compound	space group	case	method	result
hexagonal N4 Nb1 Ti1 Zr2	P-6m2	-	GGA-PBEsol	formation energy from the elements -1.69 eV/atom
Tl2Cu2SnSe4	Fmm2	(110) surface, 8.0 Å film	HISS	calculated Eg 1.86 eV
orthorhombic Co6 Cu1 Ti5	Immm	(001)-oriented surface, film 18.1 angstroms in thickness	vdW-DF-cx	calculated Eg 0.00 eV
CoPdSn2	P-3m1	(10-10) surface, 10.2 Å film	r²SCAN	near-Fermi-level density of states (DOS, window half-width ≈ 0.2 eV) 0.653 states/eV per atom